DFT results

Crystal, Symmetry, Case, Theory, Remark, Result
three-coordinate oxygen vacancy neighboring tantalum and strontium in HfO2 at a relative chemical potential Δμ(O) of −2 eV, -, -, HSE, -, depth of the first electron 1.77 eV; optical depth of the first electron 3.14 eV; correlation energy U 0.286 eV; binding energy 2.09 eV
W2O3Se5, "Cc, no. 9", (0 2 1) surface plane, r²SCAN+rVV10, perhaps lowered by a distortion, surface energy 0.2 J/m²